| crystal | space group | system | theory | remark | surface formation energy [J/m2] |
|---|---|---|---|---|---|
| Cd3Hg2SeTe4 | Imm2 | (100) surface, 9.1 Å film | r2SCAN+D3(BJ) | - | 0.32 |
| Pb3S2Se | P21/m | (010) surface, 9.0 Å film | HSE06 | - | 0.21 |
| Cr2CoB2 | P4/mbm | (101) slab, 6.5 Å film | PBEsol | doubtful | 3.98 |
| MgMo2Si2 | P4/mbm | (100) slab, 6.6 Å film | HSEsol | doubtful: it includes the strain energy of another functional's geometry | 2.96 |
| Hf6MoAl | I4/mmm | (100) slab, 4.5 Å film | HSEsol | doubtful: it includes the strain energy of another functional's geometry | 1.87 |
| Pd2Au3Sn2 | C2/m | (001) surface, 7.7 Å film | r2SCAN | - | 0.88 |
| Ca4Mg | P-42_1c | (110) slab, 19.9 Å film | MEAM (force field) | - | 0.41 |
| Pu | Fddd | (001) slab, 10.5 Å film | SevenNet-l3i5 (machine-learned potential) | - | 1.06 |
| V8Au | I4/mmm | (100) slab, 4.4 Å film | MACE-MPA-0 (machine-learned potential) | - | 2.72 |
| ScInGa2N4 | C2/m | (010) slab, 4.7 Å film | PBEsol | - | 2.17 |
| NiAuIn2 | P-3m1 | (10-10) slab, 3.6 Å film | PET-OMat-S (machine-learned potential) | - | 0.68 |
| Ti4Mo | I4/m | (110) slab, 10.1 Å film | r2SCAN | - | 1.77 |
| CaMoO4 | I4_1/amd | (110) slab, 10.4 Å film | MS1 | doubtful: it includes the strain energy of another functional's geometry | 0.51 |
| CrMn2C | Cmcm | (110) slab, 12.6 Å film | MACE-MPA-0 (machine-learned potential) | - | 3.11 |
| K2OsBr6 | C2/m | (001) slab, 17.8 Å film | HSE06 | - | 0.06 |
| SrCaPtAl | R3m | (11-20) slab, 8.6 Å film | MACE-MPA-0 (machine-learned potential) | - | 0.60 |
| CaNb2O6 | C2/m | (010) surface, 7.6 Å film | MACE-MPA-0 (machine-learned potential) | - | 0.78 |
| Ti4Ta4W3 | C2/m | (110) slab, 4.5 Å film | r2SCAN | - | 2.65 |
| MnHfSb2 | P-3m1 | (10-10) surface, 10.3 Å film | HSE12 | doubtful: it includes the strain energy of another functional's geometry | 0.84 |
| Rb2HOBr | P2_1/m | (010) slab, 11.0 Å film | r2SCAN | - | 0.25 |
| NbRh8 | I4/mmm | (110) slab, 11.4 Å film | HSE06 | doubtful: it includes the strain energy of another functional's geometry | 2.44 |
| MgCd2S2Se | Imm2 | (100) surface, 4.1 Å film | HSE06 | - | 0.36 |
| ScCr2Te4 | C2/m | (001) slab, 12.2 Å film | LDA | doubtful: it includes the strain energy of another functional's geometry | 1.05 |
| Y2NiN2 | I4/mmm | (001) surface, 11.9 Å film | PBEsol | - | 1.68 |